Simulation summary

Ag3Au5Sn8 (C2/m) was studied in SevenNet-l3i5 (machine-learned potential), where its volume per atom equals 23.8 Å3/atom. C40 TaSi2 (P6422) was studied in DFT-PBEsol, where its density of states within about 0.4 eV of the Fermi energy equals 0.305 states/eV per atom. An yttrium dopant on a zirconium site in ordered MgHf0.5Zr0.5N2 (P2/m, monoclinic) (substitution level 1/4) was studied in r2SCAN+SOC, where its substitution energy E_sub equals 2.35 eV. Within BEEF-vdW, Ru substituting for Fe (next to 6 Fe and 6 Ni) in Fe2PtNi5 (R3m) (25% Ru) is found to have a density of states within about 0.4 eV of the Fermi energy of 1.292 states/eV per atom, a spin polarization ratio near the Fermi energy of -49.87 %, a net spin magnetic moment per cell of 14.34 μB and a highest spin moment of any atom of 2.761 μB. A titanium dopant on a tungsten site in Al1 Co2 W1 (P4/mmm, tetragonal) (substitution level 1/8) was studied in DFT-r2SCAN, where its cell parameter a equals 2.708 Å, its unit-cell edge length c equals 6.549 Å, its average nearest-neighbor distance at the 12-coordinate dopant site equals 2.654 Å and its ΔV_atom/V_atom equals 0.060 %. A 2D form of As1 Br1 S1 (P21/m, monoclinic) (thickness of 2 layers) was studied in HISS, where its computed band-gap energy equals 2.34 eV. When bulk As1 Br1 S1 (phase not stated) is measured, the band gap is 2.5 eV (thermal gap from conductivity, conductivity versus temperature). K2NiF4-type Ba2SnO4 was studied in DFT-HSE06, where its computed band-gap energy equals 4.40 eV. ordered Mg0.4Cd0.6S0.2Te0.8 (Imm2, orthorhombic) was studied in DFT-r2SCAN, where its m_h* (harmonic average over directions) equals 0.491 m0.